First-principles data

Task: estimate the LC-ωPBE-D3(BJ)/SMD//B3LYP-D4 result for the aqueous cleavage of the Si-C bond of SiF3-CH2SiH3 (a cluster model of SiC or SiCO) by HF with H3O⁺ (associative mechanism, 3 additional explicit waters, preformed etchant complex at 1 mol/L) (remark: this method missed its lab check).
Answer: largest free energy barrier at 25 °C measured from the reactants or any preceding minimum 153.6 kJ/mol and log10 of the Eyring rate constant per bond (s⁻¹) at 25 °C and 1 M preassociated etchant -14.1

Q: What does ωB97M-V/SMD//B3LYP-D4 give for Ge-O bond breaking by HCl(aq) in SiGe modeled as a Ge(SiH₃)₃-OH cluster (associative mechanism, 3 additional explicit waters, preformed etchant complex at 1 mol/L) (remark: this method missed its lab check)?
A: The largest free energy barrier at 25 °C measured from the reactants or any preceding minimum is 17.5 kJ/mol and the log10 of the Eyring rate constant per bond (s⁻¹) at 25 °C and 1 M preassociated etchant is 9.7.